First-principles data

According to DFT (r2SCAN), NiS6V3 [P-1, #2] has a magnetic moment of 0.30 Bohr magnetons per atom.

According to r2SCAN+U, lead(II) metavanadate [C2/m, #12] has a magnetic moment of 0.00 Bohr magnetons per atom.

At the DFT (PBE) level, RaPt2 [P6/mmm] shows a magnetic moment of 0.00 Bohr magnetons per atom.

At the DFT (r2SCAN) level, ordered Na2W0.625Mo0.375O4 [P-43m, #215] shows a magnetic moment of 0.00 Bohr magnetons per atom.

At the r2SCAN+rVV10 level, Hf3Mo [Fm-3m, #225] shows a magnetic moment of 0.00 Bohr magnetons per atom.

According to DFT (r2SCAN), Bi2GeO5 [Cmc2_1, #36] has a magnetic moment of 0.00 Bohr magnetons per atom.

At the DFT (r2SCAN) level, AuPd2Sc3Sm3 [P-62m, #189] (remark: 4f moments left out) shows a magnetic moment of 0.16 Bohr magnetons per atom.

At the optB86b-vdW level, ordered NbSe0.5S1.5 [Pm, #6] shows a magnetic moment of 0.00 Bohr magnetons per atom.

At the r2SCAN+rVV10 level, Cs2Pt3S4 [Fmmm] shows a magnetic moment of 0.00 Bohr magnetons per atom.

According to r2SCAN+rVV10, sulvanite Cu3NbTe4 [P-43m, #215] has a magnetic moment of 0.00 Bohr magnetons per atom.

At the DFT (r2SCAN) level, MgZnO2 [P3m1] shows a magnetic moment of 0.00 Bohr magnetons per atom.

At the DFT (r2SCAN) level, ordered CaTe0.5S0.5 [R-3m, #166] shows a magnetic moment of 0.00 Bohr magnetons per atom.